formula  space group  method  result
BeSnP2  I-42d  r2SCAN+rVV10  E$_{f}$ -0.30 eV per atom
orthorhombic CuCrO$_{4}$(010) surface  Cmcm, orthorhombic  r2SCAN+U+rVV10  γ$_{surf}$ 0.45 J/m2
orthorhombic LaYTe$_{3}$  Cmcm, orthorhombic  HSE06  E$_{f}$ -1.76 eV per atom
RbCuF5  P4/mmm  r2SCAN  calculated direct gap E$_{g}$^dir 0.83 eV